We ran rev-vdW-DF2 on Se-site S (next to 3 Mo) in hexagonal TiMoSe4 [P-6m2, #187] (1 out of 16) (remark: doubtful: it includes the strain energy of another functional's geometry) and found that its substitution energy is -0.51 eV.
We ran HSE06 on a film with its surfaces parallel to the (10-10) planes of GaAl5N6 (film thickness ca. 9 Å, Miller–Bravais indices {11-20} in the hexagonal parent, In substitution at the outermost Al positions) and found that its CBM depth below vacuum is 3.60 eV.
We ran PET-MAD-S 1.6 (machine-learned potential) on NbW2CN2 [P-6m2] and found that its cell volume per atom is 10.5 Å3/atom.
We ran rev-vdW-DF2 on W-site Nb in hexagonal TaWS4 [P-6m2, #187] (1 out of 4) and found that its electronic DOS in a window of about ±0.4 eV centered on the Fermi energy is 0.444 states/eV per atom.
When monoclinic HfZrO4 [P21/c, #14] is calculated with vdW-DF-cx, the calculated electronic band gap is 3.77 eV.
We ran PBEsol on O-site N (site 3 of 3) in β-Ga2O3 (8.33% N doping) and found that its cell length a is 12.33 Å, its b-axis length is 3.058 Å, its cell length c is 5.829 Å, its average distance from the dopant site to its 3 nearest neighbors is 1.930 Å and its ΔV_atom/V_atom is 1.123 %.
We ran r²SCAN+rVV10 on the (110) surface of NbCoPb [F-43m] (8.5 Å film) and found that its workfunction is 4.29 eV.
When a (0001)-oriented beta-Si3N4 surface (4.4 Å slab) is calculated with LDA, the IP is 6.11 eV.
We ran r²SCAN on Pt-site Cu in cubic Mo6PtAl [Pm-3, #200] (1 out of 4) and found that its cell length a is 4.961 Å, its average distance from the dopant site to its 12 nearest neighbors is 2.754 Å and its ΔV_atom/V_atom is -0.690 %.
We ran LDA on Bi-site Pb in hexagonal BiVS4 [P-6m2, #187] (1 out of 4) and found that its electronic DOS in a window of about ±0.4 eV centered on the Fermi energy is 0.685 states/eV per atom.
When a (010)-oriented orthorhombic PtCuSn2 surface [Pnnm, #58] (10.5 Å slab) is calculated with PBE, the electronic DOS in a window of about ±0.2 eV centered on the Fermi energy is 0.558 states/eV per atom.
When the (100) surface of β-GaAlO3 [C2/m] (11.8 Å film) is calculated with HSE06@PBE, the CBM depth below vacuum is 3.45 eV.
We ran SevenNet-0 (machine-learned potential) on Sb substituting for Cd (4-fold site) in Cd2AsBr [P3m1] (1 in 18) and found that its substitution energy is 0.33 eV.
When tetragonal IrPd2NiGe2 [P4/nmm, #129] is calculated with PET-OMat-S (machine-learned potential), the second-order elastic constant C44 is 18.39 GPa.
When a (11-20)-oriented trigonal ZrCrCN surface [P3m1, #156] (4.5 Å slab) is calculated with PBEsol, the workfunction is 3.44 eV.
We ran r²SCAN on monoclinic Ga2Al3As5 [Cm, #8] and found that its cell volume per atom is 22.8 Å3/atom.